Pb3SnTe4 (C2/m, no. 12) was studied in r2SCAN, where its calculated bandgap energy equals 0.8 eV. LuSc3C2F4 (Cm, no. 8) was studied in HSE06, where its calculated bandgap energy equals 1.9 eV. Within HISS, the (110) face of MgRuNiGa (F-43m, no. 216) (film thickness 6.3 Å) is found to have a calculated bandgap energy of 0.0 eV. Within r2SCAN, the (100) face of LaCu2P2 (P4/nmm, no. 129) (film thickness 6.3 Å) is found to have a calculated bandgap energy of 0.0 eV.